Calculated properties

| Formula | Symmetry | System | Functional | Remark | Result |
|---|---|---|---|---|---|
| zirconium trialuminide | I4/mmm, #139 | randomly located aluminum vacancy defects (V_Al), D0_23 structure, 12.0 defects per 100 lattice sites, i.e. 16% of the Al sublattice | PBEsol | a cell changed shape, which a film might not allow; not fully relaxed | typical Zr–Zr nearest-neighbor distance 3.90 Å; typical shortest Zr–Al distance for each Zr atom 2.79 Å; typical Al–Al nearest-neighbor distance 2.78 Å |
| aqueous Ga(OH)$_{2}$(H$_{2}$O)-AsH$_{2}$ + H$_{3}$PO$_{4}$ reaction (Ga–As cleavage, GaAs cluster model) | - | 6 additional explicit waters, etchant concentration 1 mol/L, via initial coordination of the entering group to the metal | ωB97M-V/C-PCM//B3LYP-D4 | this method missed its lab check; the change with temperature is unreliable; the metal has fewer neighbors than in many solids, so may react far more easily than its film; the metal may hold too few waters; ωB97M-V's barriers on metals are below measured ones | common logarithm of the transition-state theory (TST) rate per bond per second in 1 molar etchant at 80 °C -1.2; common logarithm of the transition-state theory (TST) rate per bond per second in 1 molar etchant at 160 °C 1.3 |
| IGZO | P2/m, #10 | sulfur dopant on an oxygen site (SO), ordered cation arrangement, at the O site with 1 Ga and 3 In nearest neighbours, mean distance 2.15 Å, net magnetization 1 μB in charge state +5 and 0 μB in charge state +4, metastable structure in charge state +4 | r2SCAN | it has rearranged away from the named sites; one charge is never the lowest (negative U); an unsure charge correction; one charge would lose its carrier to a band; this method missed its lab check | trap level E$_{t}$ − E$_{v}$ (4+/5+) -0.62 eV; trap depth E$_{c}$ − E$_{t}$ (4+/5+) 2.41 eV |
| the reaction C2H4* → 2 CH2* on Al/Co-terminated CoAl(110) | - | - | harmonic transition-state theory on optB88-vdW//rev-vdW-DF2 | the same calculation in rev-vdW-DF2 missed its lab check on barriers; the program warned about an electronic state | log10 of the forward rate constant in s⁻¹ at 200 °C 0.4; log10 of the forward rate constant in s⁻¹ at 300 °C 2.7; log10 of the forward rate constant in s⁻¹ at 400 °C 4.3; log10 of the reverse rate coefficient in s⁻¹ per surface site at 300 °C, for unit coverages of the reacting species 6.3; common logarithm of the reaction probability per molecule striking the surface from the gas at 300 °C -3.6 |
| RhAl | Pm-3m | free-standing 0.74 nm thick (100) film, 5 atomic layers, both faces Al-terminated, 300 K, current along [011] | RPBE on rescaled r2SCAN geometries | not checked against measurements; functionals differ widely on its moments | ballistic Landauer conductance per unit width at μ − E$_{F}$ = -0.2 eV 4.76 G₀/nm; ballistic Landauer conductance per unit width at μ − E$_{F}$ = -0.1 eV 6.01 G₀/nm; ballistic Landauer conductance per unit width at μ − E$_{F}$ = +0.1 eV 7.21 G₀/nm; ballistic Landauer conductance per unit width at μ − E$_{F}$ = +0.2 eV 9.56 G₀/nm |
| gaseous C2F5CH2OH | - | name: 2,2,3,3,3-pentafluoro-1-propanol | ωB97M-V//ωB97X-D3(BJ) | not checked against measurements; spin-contaminated | VDE (fragmented anion, loosely held together) 4.56 eV |
| a-Si$_{3}$N$_{4}$ with 4.3 NH$_{2}$/nm² and 4.3 NH/nm² | - | H2 adsorbed on a full inhibitor layer of acetylacetone (enol) (bound by Hacac + NH2* → C5H7O2* + NH3; 3.4 per nm²), 1.16 nm² slab cell, gas phase at 10 Pa | transition-state theory on rev-vdW-DF2//r2SCAN+rVV10 | r2SCAN+rVV10 missed its lab check on layers' densities and losses; one patch of a glass that a learned potential made; the slab has a lower form | lg θ$_{eq}$ for molecular adsorption at 250 °C, with no reactions considered -7.7 |
| the gas-phase dissociative ionization e⁻ + WO2(OH) → WO(OH) + O⁺ + 2 e⁻ | - | - | B2GP-PLYP-D3(BJ)//ωB97X-D3(BJ) | not checked against measurements | thermodynamic energy threshold E$_{thr}$ at 0 K 21.04 eV |
| Ni2Al3 | P-3m1 | interstitial Cl | RPBE | not checked against measurements; a host atom left its site as it relaxed | formation energy relative to the most stable Cl site in the extreme Ni-rich limit, where a native defect has zero formation energy 0.08 eV; formation energy relative to the most stable Cl site in the extreme Al-rich limit, where a native defect has zero formation energy 0.98 eV; defect formation energy relative to the lowest-energy Cl site, with chemical potentials halfway between their extremes 0.53 eV |
| the reaction 3 RhF6(g) + 17/4 Si2H6(g) → Rh3Si4(s) + 9/2 SiF4(g) + 51/4 H2(g) | - | - | r2SCAN+rVV10//rev-vdW-DF2 | this method missed its lab check, putting depositions too far uphill | electronic energy of reaction -53.23 eV; Gibbs free energy change at 200 °C for gaseous reactants and products each at 1 bar -58.29 eV; Gibbs free energy change at 300 °C for gaseous reactants and products each at 1 bar -59.25 eV; Gibbs free energy change at 400 °C for gaseous reactants and products each at 1 bar -60.23 eV |
| reaction Ti(N(CH3)2)2Cl2* + H* → Ti(N(CH3)2)Cl2* + HN(CH3)2* on Al-terminated γ-TiAl(110) | - | - | RPBE//rev-vdW-DF2 | - | E$_{TS}$ − E$_{IS}$, with the reactants adsorbed separately as the initial state 1.45 eV |
| HF/α-quartz SiO$_{2}$(0001) (9.7 F nm⁻²) | - | associative (non-dissociative) adsorption at 0.70 nm⁻² | HSE06-D3//r2SCAN+rVV10 | not checked against measurements | adsorption energy, defined as E(adsorbate/surface) − E(surface) − E(free adsorbate) -0.23 eV |